Simulation summary

r2SCAN+rVV10 run on RbBrCl4 (C2/m) finished: total magnetic moment per atom = 0.0 Bohr magnetons per atom
DFT-PBEsol run on Sc-Ta-Os compound ScTaOs2 (Fm-3m) finished: total magnetic moment per atom = 0.0 Bohr magnetons per atom
r2SCAN+rVV10 run on CaICl3 (P2/m) finished: total magnetic moment per atom = 0.0 Bohr magnetons per atom
r2SCAN+rVV10 run on YBi2Te (yttrium bismuth telluride) (P4/nmm) finished: total magnetic moment per atom = 0.0 Bohr magnetons per atom